Calculated properties

r²SCAN predicts that Nb<sub>3</sub>LiO<sub>8</sub> (C2/c) has a vibrational frequency with the highest IR intensity of 569 cm^-1, an I<sub>IR</sub> of the strongest band of 3626 km/mol, a ΣI_IR of 20784 km/mol and a max. polar LO freq. of 897 cm^-1.
r2SCAN+U and HSE06 predicts that Cr<sub>2</sub>CaBa<sub>2</sub>O<sub>6</sub> (I4/mmm) has a vibrational frequency with the highest IR intensity of 331 cm^-1, an I<sub>IR</sub> of the strongest band of 3953 km/mol, a ΣI_IR of 10229 km/mol and a max. polar LO freq. of 663 cm^-1.
r2SCAN+rVV10 and r2SCAN predicts that Hg<sub>2</sub>As<sub>3</sub>Br (C2/c) has a vibrational frequency with the highest IR intensity of 71 cm^-1, an I<sub>IR</sub> of the strongest band of 93.3 km/mol, a ΣI_IR of 393 km/mol and a max. polar LO freq. of 255 cm^-1.
r2SCAN+rVV10 and r2SCAN gives TiP<sub>2</sub>Se<sub>6</sub> (R3) a vibrational frequency with the highest IR intensity of 246 cm^-1, an I<sub>IR</sub> of the strongest band of 1470 km/mol, a ΣI_IR of 3139 km/mol and a max. polar LO freq. of 514 cm^-1.
r²SCAN gives Ga<sub>5</sub>PdLa<sub>3</sub>O<sub>14</sub> (P321) a vibrational frequency with the highest IR intensity of 652 cm^-1, an I<sub>IR</sub> of the strongest band of 1614 km/mol, a ΣI_IR of 15633 km/mol and a max. polar LO freq. of 755 cm^-1.
r²SCAN gives MgCa<sub>3</sub>O<sub>4</sub> (Cmmm) a vibrational frequency with the highest IR intensity of 235 cm^-1, an I<sub>IR</sub> of the strongest band of 955 km/mol, a ΣI_IR of 5510 km/mol and a max. polar LO freq. of 608 cm^-1.
r2SCAN and HSE06 predicts that YbLaO<sub>3</sub> perovskite has a vibrational frequency with the highest IR intensity of 226 cm^-1, an I<sub>IR</sub> of the strongest band of 710 km/mol, a ΣI_IR of 4535 km/mol and a max. polar LO freq. of 612 cm^-1.
PBEsol+U predicts that SnCoF<sub>6</sub> (R-3) has a vibrational frequency with the highest IR intensity of 537 cm^-1, an I<sub>IR</sub> of the strongest band of 754 km/mol, a ΣI_IR of 1898 km/mol and a max. polar LO freq. of 612 cm^-1.
r²SCAN gives Nb<sub>3</sub>Y<sub>11</sub>O<sub>24</sub> (P1) a vibrational frequency with the highest IR intensity of 365 cm^-1, an I<sub>IR</sub> of the strongest band of 2998 km/mol, a ΣI_IR of 41376 km/mol and a max. polar LO freq. of 789 cm^-1.
r²SCAN predicts that W<sub>2</sub>SrBaO<sub>8</sub> (I-4m2) has a vibrational frequency with the highest IR intensity of 827 cm^-1, an I<sub>IR</sub> of the strongest band of 2562 km/mol, a ΣI_IR of 6198 km/mol and a max. polar LO freq. of 919 cm^-1.
r2SCAN+rVV10 and r2SCAN gives Al<sub>2</sub>SrTe<sub>4</sub> (P4/nbm) a vibrational frequency with the highest IR intensity of 288 cm^-1, an I<sub>IR</sub> of the strongest band of 942 km/mol, a ΣI_IR of 1955 km/mol and a max. polar LO freq. of 370 cm^-1.
r2SCAN+rVV10 and r2SCAN gives Ga<sub>2</sub>BaTe<sub>2</sub>Se<sub>2</sub> (Cccm) a vibrational frequency with the highest IR intensity of 202 cm^-1, an I<sub>IR</sub> of the strongest band of 576 km/mol, a ΣI_IR of 1297 km/mol and a max. polar LO freq. of 259 cm^-1.